Computed values

Calculations on the rubidium copper indium iodide Rb₂CuInI₆ [P1] with HSE06 yield a calculated band gap of 1.46 eV.
Calculations on Sb₂O₅ [C2/c] with r2SCANh yield a calculated band gap of 2.31 eV. When Sb2O5 (phase not stated) is measured, the band gap is 3.0 eV (anodic passive film on the metal).